{"formula": "gas-phase dissociative electron attachment e⁻ + La(NHMe)3 → La(NHMe)2⁻ + NHMe", "xc": "B2GP-PLYP-D3(BJ)//ωB97X-D3(BJ)", "remark": "not checked against measurements", "thermochemical threshold energy at 0 K [eV]": 3.05}
{"formula": "formation of SeH(GeH3) and GeH2(OH)2 from H2O and Se(GeH3)(GeH2OH) in aqueous solution", "case": "undissociated molecules at 1 mol/L in pure water, no explicit solvent", "xc": "DLPNO-CCSD(T)/CBS//B3LYP-D4 plus ωB97M-V/SMD solvation", "remark": "checked against only a few measurements", "Gibbs energy of reaction at 25 °C [kJ/mol]": 19.9}
{"formula": "amorphous In-Ga-O with In:Ga = 2:1", "case": "O atom (bonded to 3 In and 1 Ga at 1.89 to 2.40 Å), defect-free, quenched sample 8", "xc": "r2SCAN with semicore states", "remark": "such values missed their lab check; a learned potential made the glass", "quadrupole coupling C_Q of ¹⁷O [MHz]": 1.54}
{"formula": "H interstitial near the o-Hf0.5Zr0.5O2(100)/a-Al2O3 interface", "case": "0.2 Å into the orthorhombic Hf0.5Zr0.5O2 from interface 2, bonded to 1 O at charge +1, bonded to 1 Al at charge -1", "xc": "DFT-HSE06", "remark": "one site in one model; the H stays a proton, with its electrons on the stack's own atoms", "net spin moment (charge state 0) [μB]": 1, "length of the H atom's shortest bond, to O (charge state 0) [Å]": 1.022, "intrinsic atomic orbital (IAO) charge of the H atom (charge state 0) [e]": 0.26, "largest Hirshfeld spin of one atom, on Zr (charge state 0) [μB]": 0.53}
{"formula": "lead solute at the Σ5 (210)[001] coincidence-site-lattice symmetric tilt boundary in bcc molybdenum", "case": "substituting on the most open Mo site, one solute atom per 0.89 nm²", "xc": "DFT-r2SCAN", "remark": "this method missed its lab check", "segregation energy from a substitutional site in bulk Mo (negative if bound) [eV]": -1.49}
{"formula": "amorphous In-Ga-O with In:Ga = 1:5", "case": "O atom (bonded to 2 In and 2 Ga; 2.96 Å from the defect) at interstitial H (charge +1; as a hydroxyl; nearest metals Ga at 2.3 Å, In at 2.6 Å, Ga at 2.7 Å, In at 2.9 Å and In at 2.9 Å)", "xc": "LAK on r2SCAN geometries", "remark": "such values missed their lab check; a learned potential made the glass", "quadrupole coupling C_Q of ¹⁷O [MHz]": -4.22}
{"formula": "gas-phase oxidative addition Ru(Me-amd)2(CO) + HI → RuH(Me-amd)2I(CO)", "case": "Me-amd: N,N'-dimethylacetamidinate", "xc": "r2SCAN-D4//ωB97X-D3(BJ)", "remark": "the same calculation in ωB97M-V missed its lab check on activation energies", "transition-state enthalpy at 298 K (relative to the separated reactants, singlet path, step 2 of 2) [kJ/mol]": -75.8}
{"formula": "BeTe", "sg": "F-43m, cubic", "case": "in shear on (111) along [11-2], other stresses relaxed", "xc": "DFT-r2SCAN", "distance between the Be-Te neighbours that the load stretches most (at 17.5% shear strain) [Å]": 2.485, "distance between the Be-Te neighbours that the load stretches most (at 21% shear strain) [Å]": 2.497, "distance between the Be-Te neighbours that the load stretches most (at 24.5% shear strain) [Å]": 2.512, "distance between the Be-Te neighbours that the load stretches most (at 28% shear strain) [Å]": 2.528, "distance between the Be-Te neighbours that the load stretches most (at 31.5% shear strain) [Å]": 2.546, "distance between the Be-Te neighbours that the load stretches most (at 35% shear strain) [Å]": 2.566}